β-Si3N4 (0001) slab with 6.0 surface NH2 and 6.0 surface NH per square nanometer, etch step (*N)2Si(OH)2 + H3PO4(g) → (*N)Si(OH)2(OPO(OH)2)···*NH (H3PO4 adding across the Si-N back bond; once the site has reacted with 1 H2O; the site also has a dative bond to *NH2), cell area 1.50 nm²
functional: r2SCAN+rVV10
remark: this method missed its lab check on barriers; a higher saddle may lie on the way
activation barrier (from the adsorbed state): 0.87 eV
transition-state energy (relative to the separated reactants): -0.67 eV
reverse barrier (from an intermediate): 0.39 eV
overall barrier (largest rise from any state to a later one): 0.87 eV

a-SiO2 (1 OH : 6 Si) with a single Ag interstitial, charge q = +1, average of all cells
functional: HSE06 on r2SCAN geometries
remark: not checked against measurements; the glass is a bond-switching model
barrier to migrate 10 Å from its lowest site: 0.56 eV